Simulation summary

## LiMnF3 in R3
r²SCAN results
formation enthalpy: -2.96 eV/atom